La3Co4Ge4 (space group I4/mmm); r2SCAN; E(lowest collinear) − E(spin spiral) 0.0 meV per magnetic atom; twist rate of the spin spiral 0 ° per nm; angle away from parallel or antiparallel alignment for the spiral's nearest rotating spins 0.00 degrees
ScRuMoO6 (space group C2); r2SCAN; atomic volume 11.2 Å^3/atom
Mn3Ir4Ge (space group R-3m); r2SCAN; crystal density 14.81 g/cm³; ΔE vs. competing phases 127 meV per atom; cohesive energy of the solid 5.57 eV/atom; total density of states (TDOS) at EF 0.41 per eV per atom
monoclinic N2O4 (space group P21/c), (011) surface; r2SCAN+rVV10; specific surface energy 0.14 J/m^2
Cr3TeSe2 (space group Cmcm); r2SCAN+rVV10; net magnetization 2.00 μ_B/atom
AuBO2 (space group P21); r2SCAN; crystal density 7.94 g/cm³; ΔE vs. competing phases 66 meV per atom; cohesive energy of the solid 5.38 eV/atom; total density of states (TDOS) at EF 0.07 per eV per atom
Pb2Sb2Te3 (space group R-3m), (10-11) facet; r2SCAN+rVV10; specific surface energy 0.37 J/m^2
Ti2Mo (space group I4/mmm); r2SCAN (remark: the magnetic order is undecided); net magnetization 0.29 μ_B/atom
ZnMo2O7 (space group C2); r2SCAN; net magnetization 0.00 μ_B/atom
Zn2PdIrS5 (space group P1); r2SCAN+rVV10; net magnetization 0.00 μ_B/atom
FeSb3O6 (space group P-1); r2SCAN+U+rVV10; atomic volume 16.4 Å^3/atom
Ti2TaVN6 (space group C2/m); r2SCAN; crystal density 5.27 g/cm³; ΔE vs. competing phases 91 meV per atom; cohesive energy of the solid 6.39 eV/atom
barium cobaltite (space group Pm-3m), (2 1 1) facet; r2SCAN; E_vac − EF 5.22 eV
KCaGd2Y3O5Cl6 (space group Cm); r2SCAN; formation energy -3.09 eV/atom
LaBi3O6 (space group I4/mmm); r2SCAN+rVV10; crystal density 8.20 g/cm³; cohesive energy of the solid 4.80 eV/atom
Sc3ZrGeAs3 (space group Pm-3m), (1 0 0) facet; r2SCAN; specific surface energy 0.79 J/m^2